Simulation summary

At the DFT-HSE06 level, Mg₄W₃Mo₂N₁₀H₂ in P6₃/mmc shows a computed smallest direct gap of 2.31 eV and a computed SOC-corrected band gap of 0.89 eV.
At the DFT-r2SCAN level, V₂CN in P6₃/mmc shows a ΔE_f of -0.91 eV atom⁻¹.
According to the study of doping limits (r2SCAN+rVV10, against HSE06's band edges), Sn₂TeSe in Pmc2₁ has an E_pin(p-type) − E_VBM of -0.55 eV and an E_CBM − E_pin for n-type doping of 0.07 eV.
According to DFT-r2SCAN, LiIn₅Se₈ in R3̄m has a magnetic moment of 0.00 μB per atom.
According to DFT-r2SCAN, triclinic tungstic oxide has an ε_STH − ε_VBM of 1.05 eV and a self-trapping energy E_ST of a hole of 0.35 eV.
According to the RPA on the rivals' mixture (on r2SCAN's orbitals), IrPt3Sb4 in P-3m1 has a RPA energy relative to competing phases of 35 meV atom⁻¹.
At the DFT-r2SCAN level, Pt₆SnBi in I4mm shows a bulk modulus B_0 of 164 GPa.
At the DFT-HSE06 level, MgAl₃SnN₅ in I4̄ shows a computed smallest direct gap of 2.60 eV.
At the DFT-HSE06 level, corundum-type Mg₄Ta₂O₉ shows a ΔE_f of -2.93 eV atom⁻¹.
According to r2SCAN+rVV10, against HSE06's band edges, interstitial H in CsSn₂Br₅ in I4/mcm has a donor energy level below the bottom of the conduction band of 1.19 eV, an energy of the defect's acceptor level (E_VBM = 0) of 1.91 eV and a depth of the defect's deepest level from the nearer band edge of 1.19 eV.
At the DFT-r2SCAN level, SrTb₃Sc₂Mg₂Ge₄H₃ in P4/nmm shows a mean atomic volume of 19.0 Å^3/atom.
According to DFT-r2SCAN, NaHf₂N₃ in P3̄m1 has a crystal density of 9.28 g/cm³, a formation energy with respect to competing phases of -146 meV atom⁻¹ and a cohesive energy E_c of 6.36 eV atom⁻¹.
At the r2SCAN+U level, ZnMnTeO₆ in P4₂nm shows a crystal density of 6.09 g/cm³ and a formation energy with respect to competing phases of 10 meV atom⁻¹.
At the r2SCAN+rVV10 level, spinel Y₂CdSe₄ shows a bulk modulus B_0 of 60 GPa.
At the r2SCAN+rVV10 level, CsInB₂N₂ in R3̄m shows a magnetic moment of 0.01 μB per atom.
At the DFT-r2SCAN level, YGa₂Al in P3̄m1 shows a mean atomic volume of 19.2 Å^3/atom.
According to DFT-r2SCAN, Hf₇Ta₂C₄N₅ in Fm3̄m has a computed band gap of 0.00 eV.
At the RPBE level, the (001) surface of W2P in P4/nmm (slab: large) shows a RPBE ΔE_ads(*H) of 0.12 eV, a RPBE ΔE_ads(*Cl) of 0.02 eV and a RPBE adsorption energy of H relative to that of Cl of 0.09 eV.
According to r2SCAN+rVV10, Cu₂Te₃I₂ in R3̄m has a magnetic moment of 0.00 μB per atom.
According to DFT-r2SCAN, RbB4CN3 in Cmcm has a mean atomic volume of 14.3 Å^3/atom.
At the DFT-r2SCAN level, Ni₁₁Pt₂₀Cu₄Au₄Zn₃ in C2/m shows a mean atomic volume of 13.9 Å^3/atom.
At the SCAN level, Al7O9N in C2/m shows a magnetic moment of 0.00 μB per atom.
At the DFT-r2SCAN level, the (110) surface of Mg11BeSnSi11As24 in P1 (remark: may be polar) shows a surface energy of 0.84 J/m².
At the r2SCAN+rVV10 level, 1T-tantalum diselenide(0001) surface in P3̄m1 shows a surface energy of 0.20 J/m².